Q: What does r2SCAN give for Ac2Te3S2 (Cmmm)?
A: The plasma frequency along the a axis is 7.19 eV, the b-axis plasma frequency is 0.13 eV and the plasma frequency along the c axis is 7.11 eV.

Task: estimate the r2SCAN result for the (110) surface plane of Cu2HgSiS4 (I-4).
Answer: γ_surf 0.44 J/m^2

Q: What does AMSET without the carriers' screening of phonons (r2SCAN's bands fitted to HSE06's, with spin-orbit coupling) give for NaBaBi (P-62m)?
A: The p-type carrier mobility at room temperature computed with AMSET is 73 cm² V⁻¹ s⁻¹, the AMSET power factor S²σ at optimal hole doping at room temperature is 2.1 μW/(cm K²), the p-type Seebeck coefficient S (10¹⁹ cm⁻³, 300 K, AMSET) is 164 μV/K, the dimensionless figure of merit at room temperature, optimized over hole concentration, for an assumed phonon thermal conductivity is 0.06, the μh (AMSET, 300 K, second-best axis) is 30 cm² V⁻¹ s⁻¹ and the Fröhlich scattering rate for holes in the pristine material at room temperature is 79.6 per ps.

Task: estimate the r2SCAN result for Mg5ZnSb2As2 (P3m1).
Answer: average volume per atom 22.9 A^3/atom

Q: What does DD-r2SCANH with spin-orbit coupling give for SbS2 (C2/m)?
A: The DD-r2SCANH minimum direct gap minus fundamental gap is 0.31 eV.

Task: estimate the r2SCAN+rVV10 result for LiTiO(PO4) (Pnma).
Answer: G-modulus 69 GPa and Young's modulus 173 GPa

Task: estimate the r2SCAN result for the (100) surface of orthorhombic ZnSnN2 (Pna21).
Answer: γ_surf 1.65 J/m^2

Task: estimate the HSE06+D3 result for GePH (R3m).
Answer: net magnetization 0.00 μB per atom